First-principles data

an extra Re atom in amorphous TaN, relaxed from the largest voids, mean over sites by r²SCAN (remark: a learned potential made the glass) → Bader charge of Re (at rest) -0.01 e, Bader volume of Re (at rest) 17.9 Å³, magnetic moment of Re (at rest) 0.0 μB, distance from Re to its nearest atom (at rest) 2.07 Å
Ga1 N1, nickel incorporated on the gallium sublattice, neutral defect with 3 unpaired electrons, concentration 1 × 10²⁰ cm⁻³, directionally averaged by r2SCAN + T-matrix and Boltzmann transport (remark: this method missed its lab check; leaves out scattering by the defect's spin or reorientation) → lattice thermal conductivity at 300 K (with only the defect's mass change) 228 W/(m K), lattice thermal conductivity at 300 K (with only the defect's force-constant change) 210 W/(m K)